hexagonal Ba3CaRu2O9 in P6_3/mmc by r²SCAN -> theoretical band-gap energy 1.4 eV
cubic Cd3MnS4 in P-43m by HSE -> theoretical band-gap energy 2.3 eV
tetragonal Ti4Ni4Ge7 in I4/mmm by GGA-PBEsol -> theoretical band-gap energy 0.0 eV
SiC4H8Br4 in P21/m by r²SCAN -> theoretical band-gap energy 4.7 eV
Rb2As3 in Fmmm by r²SCAN -> theoretical band-gap energy 0.7 eV
Sr3B2S6 in C2/c by HSE -> theoretical band-gap energy 3.3 eV
trigonal PtThSe2 in P3m1 by HSE -> theoretical band-gap energy 0.2 eV
orthorhombic BaSi2 in Pnma by HSE -> theoretical band-gap energy 1.3 eV; vs experiment: band gap 1.3 eV (orthorhombic BaSi2 type, 300 K, indirect)